First-principles data

- (110)-oriented TiMnRhGe surface [F-43m], 10.5 Å thick film: PET-OMat-S (machine-learned potential) γ_surf 1.8 J m⁻²
- (001)-oriented LuScO3 surface [Pnma], 10.6 Å thick film: SevenNet-l3i5 (machine-learned potential) γ_surf 1.4 J m⁻²
- (100)-oriented ZrInAl2 surface [I-4m2], 6.0 Å thick film: PET-MAD-S 1.6 (machine-learned potential) γ_surf 1.6 J m⁻²
- (101)-oriented ordered Zr2Ge0.5Si0.5 surface [P4/mcc], 8.3 Å thick film: HISS (remark: doubtful: it includes the strain energy of another functional's geometry) γ_surf 2.2 J m⁻²